First-principles data

[r²SCAN ΔSCF on r²SCAN+rVV10 geometries] Ir(111) with one fcc-bound O atom per four top-layer Ir atoms (2×2 periodicity), Sn atom (bonded to 4 N, and to O and Ir of the surface) of intact adsorbed Sn(NMe2)4, at a coverage of 0.98/nm² (remark: not checked against measurements; partly dissociated, with a bond stretched by over 18%): core-level Sn 3d5/2 binding-energy shift (relative to Sn bonded to 4 N in gaseous Sn(NMe2)4, after adding the adsorbate-free surface's work function) = -0.44 eV, initial-state part of the Sn 3d5/2 shift (relative to Sn bonded to 4 N in gaseous Sn(NMe2)4, after adding the adsorbate-free surface's work function) = 1.85 eV, final-state (screening) part of the Sn 3d5/2 shift (relative to Sn bonded to 4 N in gaseous Sn(NMe2)4, after adding the adsorbate-free surface's work function) = -2.29 eV
[HSE06 ΔSCF on r²SCAN+rVV10 geometries] α-cristobalite SiO₂(101) surface with 4.9 single silanol groups per nm², Sn atom (in C9H27N3Sn; bonded to 3 N and C, and to O of the surface) of reacted Sn(iPr)(NMe2)3 (turned into C9H27N3Sn (with H2 from the slab, on O)), at a coverage of 0.61/nm² (remark: not checked against measurements; other products may be lower): core-level Sn 3d5/2 binding-energy shift (relative to Sn bonded to 3 N and C in gaseous Sn(iPr)(NMe2)3) = 1.43 eV